Calculated properties

Task: estimate the PBE result for the trigonal TaMoN₂ (101̄0) surface (space group P3̄m1, trigonal) (5.0 Å film) (remark: doubtful: it includes the strain energy of another functional's geometry).
Answer: E_surf 1.90 J m⁻²

Q: What does PBEsol give for the tetragonal SrCu₂Ge₂ (100) surface (space group I4/mmm, tetragonal) (4.2 Å film)?
A: The mean nearest-neighbor separation is 2.527 Å, the z_max − z_min of the slab's atomic positions is 2.380 Å and the minimum atomic pair distance r_min is 2.407 Å.

Q: What does PBEsol give for neutral Vac_Ge (site 2 of 3) in monoclinic Sn₃Ge₃N₈ (space group Pm, monoclinic) (28-atom cell, from the pure elements)?
A: The E_f is 8.06 eV.

Task: estimate the PBE+D3(BJ) result for a nanosheet of 6H-cadmium iodide (space group P3m1, trigonal) (3 layers).
Answer: ionization potential 6.24 eV

Q: What does r2SCAN+SOC give for a neutral Na interstitial in NaSn2 (space group C2/m) (24-atom cell, Na-rich) (remark: doubtful: it includes the strain energy of another functional's geometry)?
A: The E_f is 0.71 eV.

Task: estimate the PBE result for orthorhombic ScInN₂ (space group Pmmn, orthorhombic).
Answer: conduction-band effective mass 0.94 m_0

Task: estimate the vdW-DF-C09 result for monoclinic In₂Al₃Ga₃As₈ (space group C2, monoclinic) (remark: doubtful: it includes the strain energy of another functional's geometry).
Answer: alloy formation enthalpy from the Amm2 parent compounds InGa₃As₄ and InAl₃As₄ 2.602 meV per atom

Q: What does LDA give for Pb5S3Te2 (space group R-3m)?
A: The conduction-band effective mass is 0.11 m_0.

Task: estimate the r2SCAN+D3(BJ)-ATM result for the rutile-type silica (001) surface (4.0 Å film).
Answer: E_surf 3.41 J m⁻²
Measurements on SiO2 (amorphous) find a mean surface energy of 0.27 J/m² (surface enthalpy).

Q: What does PBEsol give for the orthorhombic CaCdS₂O₈ (010) surface (space group Amm2, orthorhombic) (3.5 Å film)?
A: The electron affinity (EA) is 4.12 eV.

Q: What does r2SCAN give for Pb substituting for In in In2GaAlO6 (space group P-6m2) (1 in 6)?
A: The net spin magnetic moment per cell is 0.960 μ_B and the largest local magnetic moment (spin contribution) is 0.252 μ_B.

Task: estimate the PBEsol result for neutral Hᵢ in rhombohedral In₂Ga₂PAs₃ (space group R3m, rhombohedral) (32-atom cell).
Answer: maximum atomic displacement in the host lattice 0.564 Å